BiAlSe3 (R-3c) | GGA-PBEsol | ΔE_f -0.41 eV per atom
HfVO4 (P-4m2) | LAK (remark: doubtful: it includes the strain energy of another functional's geometry) | ΔE_f -3.16 eV per atom
monoclinic ScBN₂ (C2/m) | DFT-LDA (remark: doubtful: it includes the strain energy of another functional's geometry) | ΔE_f -1.50 eV per atom
trigonal Cd₂SSe (P3m1) | revTPSS (remark: doubtful: it includes the strain energy of another functional's geometry) | ΔE_f -0.55 eV per atom
Pt3Se4Te2 (P3m1) | SevenNet-0 (machine-learned potential) (remark: doubtful: it includes the strain energy of another functional's geometry) | ΔE_f -0.37 eV per atom
HfVN2 (P-6) | r²SCAN | ΔE_f -1.42 eV per atom
ZrO2 (P42/nmc) | GGA-PBE | ΔE_f -3.42 eV per atom [lab value: ZrO2 (phase not stated): formation enthalpy = -1100.6 kJ/mol (298 K)]
orthorhombic ZnMgF₄ (Cmmm) | r²SCAN (remark: doubtful: it includes the strain energy of another functional's geometry) | ΔE_f -3.23 eV per atom